Task: estimate the RPBE ΔSCF on r2SCAN+rVV10 geometries result for a surface Ru atom (bonded to 9 Ru, and to C of the adsorbate; level with the adsorbate-free surface's top heavy atom) beside intact adsorbed CF3 on clean (0001) surface of ruthenium (0.99 nm⁻² coverage) (remark: its lab check passed, but had no case like this).
Answer: Ru 3d5/2 core-electron binding energy (CEBE) from EF on a scale anchored to one measured line 279.76 eV and Ru 3d5/2 chemical shift referenced to the substrate's own Ru 3d5/2 line -0.24 eV

Q: What does RPBE ΔSCF on r2SCAN+rVV10 geometries give for a surface Ru atom (bonded to 6 Al and 4 Ru, and to Cl of the adsorbate; 0.1 Å above the adsorbate-free surface's top heavy atom; one of 4 alike) beside intact adsorbed ZrCl4 on clean RuAl(110) surface (1.00 nm⁻² coverage) (remark: its lab check passed, but had no case like this; its calibration, in a metal, may not carry over)?
A: The Ru 3d5/2 core-electron binding energy (CEBE) from EF on a scale anchored to one measured line is 278.63 eV.